Simulation summary

## SrFeO2Cl in C2/m, neutral Fe vacancy, 30-atom cell
r²SCAN results
remark: not the ground state
cell spin magnetic moment: 22 μB
max. atomic spin moment ms: 3.819 μB

## MgZrTa2O8 in P2, P_O defect (site 2 of 4), sublattice concentration 1/16
DFT-LDA results
cell spin magnetic moment: 0.982 μB
max. atomic spin moment ms: 0.263 μB